{"compound": "silver (Ag)", "space_group": "Fm-3m", "system": "vacancy-mediated W diffusion, replacing silver, with a silver-site vacancy as its partner", "method": "RPBE on r²SCAN geometries", "magnetic moment of W in the lowest-energy state [μB]": 2.12}